Cr(OH)2 (space group P1) | r2SCAN | maximum magnetic moment on an individual atom 3.01 μB | magnetization 0.00 T | energy gain of the FM state over the most stable alternative spin configuration -52.5 meV per magnetic atom
tetragonal MnPd2F6 (space group P42/mnm) | r²SCAN+U | maximum magnetic moment on an individual atom 4.19 μB | magnetization 0.00 T | energy gain of the FM state over the most stable alternative spin configuration -93 meV per magnetic atom
FeScNb2O8 (space group P2/c) | r²SCAN+U | maximum magnetic moment on an individual atom 3.99 μB | magnetization 0.00 T | energy gain of the FM state over the most stable alternative spin configuration -1 meV per magnetic atom
rhombohedral GdYIr3Ga (space group R3m) | r2SCAN (remark: the magnetic order is undecided) | maximum magnetic moment on an individual atom 7.06 μB | magnetization 0.77 T | abs((N_↑ − N_↓)/(N_↑ + N_↓)) at EF 5 % | energy gain of the FM state over the most stable alternative spin configuration 2 meV per magnetic atom
monoclinic Y3Pd2 (space group C2/m) | r2SCAN | maximum magnetic moment on an individual atom 0.12 μB | magnetization 0.05 T | abs((N_↑ − N_↓)/(N_↑ + N_↓)) at EF 8 % | energy gain of the FM state over the most stable alternative spin configuration 45 meV per magnetic atom
monoclinic Ba2CoSbO6 (space group C2/c) | PBEsol | maximum magnetic moment on an individual atom 2.56 μB | magnetization 0.00 T | abs((N_↑ − N_↓)/(N_↑ + N_↓)) at EF 0.0 % | energy gain of the FM state over the most stable alternative spin configuration -82 meV per magnetic atom
tetragonal Na3Mn2NiP3 (space group P4/nmm) | r2SCAN | maximum magnetic moment on an individual atom 3.72 μB | magnetization 0.00 T | abs((N_↑ − N_↓)/(N_↑ + N_↓)) at EF 0.0 % | energy gain of the FM state over the most stable alternative spin configuration -543 meV per magnetic atom
monoclinic MnF3 (space group P21/c) | r²SCAN+U | maximum magnetic moment on an individual atom 3.34 μB | magnetization 0.90 T | energy gain of the FM state over the most stable alternative spin configuration 9.2 meV per magnetic atom; vs measured: MnF3 (monoclinic, C2/c): ordered moment = 4 μB (for Mn, 4.2 K)
monoclinic Rb3GdCl6 (space group P21/c) | r²SCAN+rVV10 (remark: the magnetic order is undecided) | maximum magnetic moment on an individual atom 6.94 μB | magnetization 0.24 T | energy gain of the FM state over the most stable alternative spin configuration 0.0 meV per magnetic atom
LiCr5Se8 (space group C2/m) | r2SCAN | maximum magnetic moment on an individual atom 3.31 μB | magnetization 0.62 T | abs((N_↑ − N_↓)/(N_↑ + N_↓)) at EF 90 % | energy gain of the FM state over the most stable alternative spin configuration 37 meV per magnetic atom
rhombohedral Pd3V2F12 (space group R-3) | r²SCAN+U | maximum magnetic moment on an individual atom 1.41 μB | magnetization 0.10 T
hexagonal GdZrTl (space group P63/mmc) | PBE | maximum magnetic moment on an individual atom 7.18 μB | magnetization 1.28 T | abs((N_↑ − N_↓)/(N_↑ + N_↓)) at EF 20 % | energy gain of the FM state over the most stable alternative spin configuration 13 meV per magnetic atom
cubic Rb2NaFeCl6 (space group Fm-3m) | r²SCAN+rVV10 | maximum magnetic moment on an individual atom 4.00 μB | magnetization 0.00 T | energy gain of the FM state over the most stable alternative spin configuration -8 meV per magnetic atom
rhombohedral Ni2Se3S (space group R-3) | r²SCAN+rVV10 | maximum magnetic moment on an individual atom 1.25 μB | magnetization 0.00 T | energy gain of the FM state over the most stable alternative spin configuration -115 meV per magnetic atom
Fe2RhSi (space group P42/mmc) | r2SCAN | maximum magnetic moment on an individual atom 3.04 μB | magnetization 1.33 T | abs((N_↑ − N_↓)/(N_↑ + N_↓)) at EF 11 % | energy gain of the FM state over the most stable alternative spin configuration 129 meV per magnetic atom
AlRuO4 (space group I41md) | r²SCAN+rVV10 | maximum magnetic moment on an individual atom 1.40 μB | magnetization 0.00 T
orthorhombic VNi2Sb3 (space group Cmcm) | r²SCAN+rVV10 | maximum magnetic moment on an individual atom 1.97 μB | magnetization 0.00 T | abs((N_↑ − N_↓)/(N_↑ + N_↓)) at EF 0.0 % | energy gain of the FM state over the most stable alternative spin configuration -228.9 meV per magnetic atom
monoclinic MnTi2Br6 (space group C2/m) | r²SCAN+U+rVV10 | maximum magnetic moment on an individual atom 4.55 μB | magnetization 0.00 T
Fe7NiN2 (space group Amm2) | r2SCAN | maximum magnetic moment on an individual atom 2.82 μB | magnetization 2.18 T | abs((N_↑ − N_↓)/(N_↑ + N_↓)) at EF 82 % | energy gain of the FM state over the most stable alternative spin configuration 79 meV per magnetic atom
cubic Fe2Sc3Al3O12 (space group Ia-3d) | r²SCAN+U | maximum magnetic moment on an individual atom 4.03 μB | magnetization 0.00 T | energy gain of the FM state over the most stable alternative spin configuration -14 meV per magnetic atom
monoclinic Ca2TiReO6 (space group P21/c) | r2SCAN | maximum magnetic moment on an individual atom 1.26 μB | magnetization 0.00 T | energy gain of the FM state over the most stable alternative spin configuration -103 meV per magnetic atom
orthorhombic NaFeOSe (space group Pna21) | r2SCAN | maximum magnetic moment on an individual atom 3.33 μB | magnetization 0.00 T | energy gain of the FM state over the most stable alternative spin configuration -441 meV per magnetic atom
FeF3 (space group Pm-3m) | PBE | maximum magnetic moment on an individual atom 3.82 μB | magnetization 0.00 T | energy gain of the FM state over the most stable alternative spin configuration -309.8 meV per magnetic atom; vs measured: FeF3 (R-3c): saturation magnetisation = 0.004 T (300 K, weak net moment of antiferromagnet); FeF3 (pyrochlore, Fd-3m): ordered moment = 3.32 μB (for Fe, neutron diffraction)
L10 Ni2FeGa | r2SCAN | maximum magnetic moment on an individual atom 3.11 μB | magnetization 1.04 T | abs((N_↑ − N_↓)/(N_↑ + N_↓)) at EF 71 % | energy gain of the FM state over the most stable alternative spin configuration 36 meV per magnetic atom; vs measured: Ni2FeGa (orthorhombic martensite): saturation moment per atom = 0.792 μB (5 K)